Simulation summary

Ge1 Li3 O8 Rh3 in R-3m, no. 166 by r2SCAN meta-GGA -> electrons per atom (filled shells, O 2p) 5.0, band centre from the valence band top (filled shells, O 2p) -4.46 eV
Y3Zn4Sn4 in Immm by r2SCAN meta-GGA -> electrons per atom (filled shells, Sn 5p) 3.5, band centre from the Fermi level (filled shells, Sn 5p) -3.30 eV
Ge1 O4 Sr2 in P2_1/m, no. 11 by r2SCAN meta-GGA -> electrons per atom (filled shells, Ge 4s) 0.5, band centre from the valence band top (filled shells, Ge 4s) -5.97 eV, electrons per atom (filled shells, Ge 4p) 1.0, band centre from the valence band top (filled shells, Ge 4p) -3.18 eV, electrons per atom (filled shells, O 2p) 5.2, band centre from the valence band top (filled shells, O 2p) -1.53 eV
La2 O5 Re1 in I4/m, no. 87 by r2SCAN meta-GGA -> electrons per atom (filled shells, O 2p) 4.8, band centre from the valence band top (filled shells, O 2p) -3.31 eV
Li1 S8 Tl3 Zr3 in R-3m, no. 166 by r2SCAN meta-GGA -> electrons per atom (filled shells, Tl 6s) 1.8, band centre from the valence band top (filled shells, Tl 6s) -4.68 eV, electrons per atom (filled shells, Tl 6p) 0.9, electrons per atom (filled shells, Zr 4d) 2.6, electrons per atom (filled shells, S 3p) 4.7, band centre from the valence band top (filled shells, S 3p) -2.50 eV
Hf1 Nb1 Sc14 in Amm2, no. 38 by r2SCAN meta-GGA -> electrons per atom (filled shells, Sc 3d) 1.8, band centre from the Fermi level (filled shells, Sc 3d) -0.93 eV, electrons per atom (filled shells, Hf 5d) 3.2, band centre from the Fermi level (filled shells, Hf 5d) -1.09 eV, electrons per atom (filled shells, Nb 4d) 4.5, band centre from the Fermi level (filled shells, Nb 4d) -1.15 eV
SrCaBiCmO6 in P-1, no. 2 by r2SCAN meta-GGA -> electrons per atom (filled shells, Bi 6s) 1.0, band centre from the valence band top (filled shells, Bi 6s) -9.22 eV, electrons per atom (filled shells, Bi 6p) 1.1, band centre from the valence band top (filled shells, Bi 6p) -4.63 eV, electrons per atom (filled shells, Cm 6d) 1.3, band centre from the valence band top (filled shells, Cm 6d) -3.18 eV
B6 Gd2 Ru1 in Pbam, no. 55 by r2SCAN meta-GGA -> electrons per atom (filled shells, Gd 5d) 2.0, band centre from the Fermi level (filled shells, Gd 5d) -3.97 eV, electrons per atom (filled shells, Gd 4f) 7.1, band centre from the Fermi level (filled shells, Gd 4f) -4.43 eV, electrons per atom (filled shells, Ru 4d) 7.0, band centre from the Fermi level (filled shells, Ru 4d) -3.21 eV
Al2 Pt8 Zr1 in Immm, no. 71 by r2SCAN meta-GGA -> electrons per atom (filled shells, Zr 4d) 2.9, band centre from the Fermi level (filled shells, Zr 4d) -3.54 eV, electrons per atom (filled shells, Pt 5d) 9.0, band centre from the Fermi level (filled shells, Pt 5d) -3.36 eV, electrons per atom (filled shells, Al 3p) 2.2, band centre from the Fermi level (filled shells, Al 3p) -4.41 eV
In1 Rh2 V1 in I4/mmm, no. 139 by r2SCAN meta-GGA -> electrons per atom (filled shells, Rh 4d) 8.4, band centre from the Fermi level (filled shells, Rh 4d) -2.75 eV, electrons per atom (filled shells, V 3d) 3.7, band centre from the Fermi level (filled shells, V 3d) -2.03 eV, electrons per atom (filled shells, In 5s) 1.1, band centre from the Fermi level (filled shells, In 5s) -6.70 eV
La5RhGe2 in Pbam by r2SCAN meta-GGA -> electrons per atom (filled shells, Ge 4s) 1.4, band centre from the Fermi level (filled shells, Ge 4s) -7.75 eV, electrons per atom (filled shells, Ge 4p) 3.0, band centre from the Fermi level (filled shells, Ge 4p) -1.57 eV
YCr2MoO6 in R3 by r²SCAN+U -> electrons per atom (filled shells, Y 4d) 1.2, band centre from the valence band top (filled shells, Y 4d) -4.28 eV, electrons per atom (filled shells, Cr 3d) 4.1, band centre from the valence band top (filled shells, Cr 3d) -2.65 eV, electrons per atom (filled shells, Mo 4d) 4.1, band centre from the valence band top (filled shells, Mo 4d) -2.51 eV
Ca2 Cu4 Ga2 La1 in C2/m, no. 12 by r2SCAN meta-GGA -> electrons per atom (filled shells, La 5d) 2.2, band centre from the Fermi level (filled shells, La 5d) -2.08 eV, electrons per atom (filled shells, La 4f) 0.2, band centre from the Fermi level (filled shells, La 4f) -1.82 eV, electrons per atom (filled shells, Cu 3d) 9.7, band centre from the Fermi level (filled shells, Cu 3d) -3.25 eV
Ga4 Rh2 Zr3 in P-6, no. 174 by r2SCAN meta-GGA -> electrons per atom (filled shells, Zr 4d) 2.9, band centre from the Fermi level (filled shells, Zr 4d) -2.29 eV, electrons per atom (filled shells, Rh 4d) 8.3, band centre from the Fermi level (filled shells, Rh 4d) -2.99 eV, electrons per atom (filled shells, Ga 4s) 1.1, band centre from the Fermi level (filled shells, Ga 4s) -7.01 eV
Cu1 La2 Ni3 Sn4 in P-4m2, no. 115 by r2SCAN meta-GGA -> electrons per atom (filled shells, Cu 3d) 9.7, band centre from the Fermi level (filled shells, Cu 3d) -3.24 eV, electrons per atom (filled shells, Sn 5s) 1.4, band centre from the Fermi level (filled shells, Sn 5s) -7.69 eV, electrons per atom (filled shells, Sn 5p) 2.9, band centre from the Fermi level (filled shells, Sn 5p) -2.84 eV
Au1 K2 S4 Ta1 in Fddd, no. 70 by r²SCAN+rVV10 -> electrons per atom (filled shells, K 3p) 6.0, band centre from the valence band top (filled shells, K 3p) -13.46 eV, electrons per atom (filled shells, Au 5d) 9.5, band centre from the valence band top (filled shells, Au 5d) -3.49 eV, electrons per atom (filled shells, Ta 5d) 3.8, electrons per atom (filled shells, S 3p) 4.7
Ge4 La2 Rh3 Sn1 in P-4m2, no. 115 by r2SCAN meta-GGA -> electrons per atom (filled shells, La 5d) 2.2, band centre from the Fermi level (filled shells, La 5d) -2.56 eV, electrons per atom (filled shells, La 4f) 0.2, band centre from the Fermi level (filled shells, La 4f) -1.76 eV, electrons per atom (filled shells, Rh 4d) 8.4, band centre from the Fermi level (filled shells, Rh 4d) -2.49 eV
MgTaNi4 in F-43m by r2SCAN meta-GGA -> electrons per atom (filled shells, Ta 5d) 4.2, band centre from the Fermi level (filled shells, Ta 5d) -3.03 eV, electrons per atom (filled shells, Ni 3d) 8.9, band centre from the Fermi level (filled shells, Ni 3d) -2.37 eV
N2 Zr5 in C2/c, no. 15 by r2SCAN meta-GGA -> electrons per atom (filled shells, Zr 4d) 2.8, band centre from the Fermi level (filled shells, Zr 4d) -1.75 eV, electrons per atom (filled shells, N 2p) 4.1, band centre from the Fermi level (filled shells, N 2p) -4.62 eV
Ba1 Ga2 Sr2 in Cmc2_1, no. 36 by r²SCAN+rVV10 -> electrons per atom (filled shells, Ba 5p) 6.0, band centre from the Fermi level (filled shells, Ba 5p) -14.19 eV, electrons per atom (filled shells, Ga 4s) 1.4, band centre from the Fermi level (filled shells, Ga 4s) -5.75 eV, electrons per atom (filled shells, Ga 4p) 2.9, band centre from the Fermi level (filled shells, Ga 4p) -1.41 eV
Cl6 K1 Na1 Pd1 in P312, no. 149 by r²SCAN+rVV10 -> electrons per atom (filled shells, K 3p) 6.0, band centre from the valence band top (filled shells, K 3p) -11.31 eV, electrons per atom (filled shells, Pd 4d) 8.2, band centre from the valence band top (filled shells, Pd 4d) -3.41 eV, electrons per atom (filled shells, Cl 3p) 5.4, band centre from the valence band top (filled shells, Cl 3p) -1.29 eV
Co1 Mg1 O6 Sr3 in C2/c, no. 15 by r²SCAN+U -> electrons per atom (filled shells, Co 3d) 6.9, band centre from the valence band top (filled shells, Co 3d) -3.23 eV, electrons per atom (filled shells, O 2p) 5.2, band centre from the valence band top (filled shells, O 2p) -1.70 eV
Cs1 Ni1 Pu1 S3 in Cmcm, no. 63 by r²SCAN+rVV10 -> electrons per atom (filled shells, Cs 5p) 6.0, band centre from the valence band top (filled shells, Cs 5p) -8.71 eV, electrons per atom (filled shells, Ni 3d) 8.6, band centre from the valence band top (filled shells, Ni 3d) -2.08 eV, electrons per atom (filled shells, Pu 6d) 2.5, electrons per atom (filled shells, Pu 5f) 5.2
rhombohedral Gd2Co7 by r2SCAN meta-GGA -> electrons per atom (filled shells, Gd 5d) 2.5, band centre from the Fermi level (filled shells, Gd 5d) -2.70 eV, electrons per atom (filled shells, Gd 4f) 7.0, band centre from the Fermi level (filled shells, Gd 4f) -4.96 eV, electrons per atom (filled shells, Co 3d) 7.7, band centre from the Fermi level (filled shells, Co 3d) -2.67 eV
Ag1 Al2 In1 Sc4 in R-3m, no. 166 by r2SCAN meta-GGA -> electrons per atom (filled shells, In 5p) 2.5, band centre from the Fermi level (filled shells, In 5p) -2.82 eV, electrons per atom (filled shells, Al 3p) 2.6, band centre from the Fermi level (filled shells, Al 3p) -2.34 eV
Al1 Cs1 S4 Th1 in P2_1/m, no. 11 by r²SCAN+rVV10 -> electrons per atom (filled shells, S 3p) 4.7, band centre from the valence band top (filled shells, S 3p) -1.86 eV
Au4 Cd2 La1 in I4/mmm, no. 139 by r2SCAN meta-GGA -> electrons per atom (filled shells, Cd 4d) 10, band centre from the Fermi level (filled shells, Cd 4d) -9.34 eV
Al2 Hf1 Pt1 in Cmcm, no. 63 by r2SCAN meta-GGA -> electrons per atom (filled shells, Hf 5d) 3.0, band centre from the Fermi level (filled shells, Hf 5d) -2.82 eV, electrons per atom (filled shells, Pt 5d) 8.9, band centre from the Fermi level (filled shells, Pt 5d) -4.83 eV, electrons per atom (filled shells, Al 3p) 2.3, band centre from the Fermi level (filled shells, Al 3p) -4.01 eV
cotunnite-type CaF2 by r2SCAN meta-GGA -> electrons per atom (filled shells, F 2p) 5.8, band centre from the valence band top (filled shells, F 2p) -1.14 eV
Ba1 Fe1 I4 in I4_122, no. 98 by r²SCAN+U+rVV10 -> electrons per atom (filled shells, Ba 5p) 6.0, band centre from the valence band top (filled shells, Ba 5p) -12.45 eV, electrons per atom (filled shells, Fe 3d) 6.3, band centre from the valence band top (filled shells, Fe 3d) -3.83 eV, electrons per atom (filled shells, I 5p) 5.6, band centre from the valence band top (filled shells, I 5p) -1.33 eV
C6H10BaNiO11 in Cc, no. 9 by r²SCAN+U+rVV10 -> electrons per atom (filled shells, C 2p) 2.1, band centre from the valence band top (filled shells, C 2p) -5.52 eV, electrons per atom (filled shells, O 2p) 4.8, band centre from the valence band top (filled shells, O 2p) -3.45 eV
C1 Sc3 Se2 in C2/m, no. 12 by r2SCAN meta-GGA -> electrons per atom (filled shells, Sc 3d) 1.8, band centre from the Fermi level (filled shells, Sc 3d) -3.40 eV, electrons per atom (filled shells, C 2p) 3.6, band centre from the Fermi level (filled shells, C 2p) -2.62 eV, electrons per atom (filled shells, Se 4p) 4.8, band centre from the Fermi level (filled shells, Se 4p) -4.64 eV